Calculated properties

We ran r2SCAN+rVV10 on Co₄Ca₄BCSi₂ (space group C2/m) and found that its ΔH_f is -0.27 eV atom⁻¹.
We ran r2SCAN50 on zincblende gallium monophosphide and found that its computed electronic band gap is 4.39 eV. When it is measured, the band gap is 2.25 eV (p-type).
When Nb4VCrC2N4 (space group Cm) (+3% biaxial strain in the (100) plane, other dimensions held) is calculated with AM05, the density of electronic states g(E) within roughly 0.4 eV on either side of the Fermi level is 0.444 states/eV per atom.
When Ba2N2H (space group C2/c) is calculated with r2SCAN+D4 (remark: doubtful: it includes the strain energy of another functional's geometry), the ΔH_f is -0.76 eV atom⁻¹.